At the r²SCAN+rVV10 level, MnCrS4 [P2/m] shows a magnetisation μ_0M of 0.57 T and a spin polarisation at the Fermi level of 73 %.

According to r²SCAN with HSE06 band edges, a V(O) center in ZnMgO2 [No. 166] (remark: further charges may be stable) has a transition level ε(2+/+) measured from the VBM of 2.67 eV, a transition level ε(2+/+) measured down from the CBM of 1.79 eV, a transition level ε(+/0) measured from the VBM of 2.91 eV and a transition level ε(+/0) measured down from the CBM of 1.56 eV.

At the r²SCAN+rVV10 with HSE06 band edges level, a Fe(Cd) center in Cd2HgS3 [No. 36] (remark: further charges may be stable) shows a transition level ε(+/0) measured from the VBM of 1.06 eV and a transition level ε(+/0) measured down from the CBM of 0.55 eV.

According to r²SCAN with HSE06 band edges, a Zr(Sc) center in ScY3O6 [No. 148] (on the 3b lattice site at 0, 0, 0.5) has a transition level ε(+/0) measured from the VBM of 5.24 eV, a transition level ε(+/0) measured down from the CBM of 0.97 eV, a transition level ε(0/−) measured from the VBM of 5.48 eV, a transition level ε(0/−) measured down from the CBM of 0.74 eV, a transition level ε(−/2−) measured from the VBM of 5.94 eV and a transition level ε(−/2−) measured down from the CBM of 0.28 eV.

At the r²SCAN+rVV10 level, a random alloy of MoS1.767Te0.233 [P63/mmc] shows a mixing enthalpy ΔH_mix of 13.2 meV atom⁻¹, an alloy interaction parameter of 0.192 eV per shared site, a calculated density of 5.24 g/cm³ and a volume in excess of the Vegard's law prediction of 2.1 %.

According to HSE06, the V(Ti)–H(i) center in rutile titanium dioxide [No. 136] (remark: sensitive to the host's soft mode) has a pair binding energy (energy cost of separating the pair) for E_F at midgap of 0.59 eV and a pair binding energy (energy cost of separating the pair) for Fermi level at the host's own trapped electron's level of 0.47 eV.

According to HSE06, a P(Ge) center in GeSi3 [No. 115] (remark: further charges may be stable) has a transition level ε(+/0) measured from the VBM of 0.90 eV and a transition level ε(+/0) measured down from the CBM of 0.03 eV.

At the HSE06 level, a Cl(O) center in Lu3B5O12 [No. 53] (Wyckoff site 4h, x = 0, y = 0.24, z = 0.07) shows a transition level ε(+/−) measured from the VBM of 5.86 eV and a transition level ε(+/−) measured down from the CBM of 1.30 eV.